Computed values

Q: What does r2SCAN give for In3YN4 (space group R3m)?
A: The magnetic moment is 0.00 μB per atom.